Computed values

| Formula | Symmetry | Method | Result |
|---|---|---|---|
| AlCLi3O7Si | #2 | HSE06 | calculated smallest valence-to-conduction band separation at the same k-point 7.40 eV; ρ_calc 2.66 g/cm³ |
| Al2MgN4Zr | #7 | HSE06 | calculated smallest valence-to-conduction band separation at the same k-point 4.92 eV; calculated Eg (with SOC) 4.59 eV |